Simulation summary

At the HSE06 ΔSCF on r²SCAN+rVV10 geometries level, a surface Hf atom (bonded to 5 O and N, and to F of the adsorbate; 1.1 Å below the adsorbate-free surface's top heavy atom) beside reacted XeF2 (split into Xe (with no bond to the surface) and 2 × F (on Hf)) on amine-functionalized monoclinic HfO2(001) bearing 3.8 bridging NH2 and 3.8 bridging OH groups per square nanometer (adsorption density 0.95 nm⁻²) (remark: its lab check passed, but had no case like this; the surface is metastable, as it has a lower form; other products may be lower; less sure for a transition metal in a compound) shows a XPS chemical shift of Hf 4f7/2 from the substrate component of -0.18 eV.